Crystal  Case  Method  Remark  Energy relative to the polar phase [meV per 8-atom cell]
NbOI<sub>2</sub>-type NbOCl<sub>2</sub> monolayer  at +1% biaxial strain, in a form with the cell's two metals shifted opposite ways, on the polar form's lattice  r2SCAN meta-GGA  not checked against measurements  12.85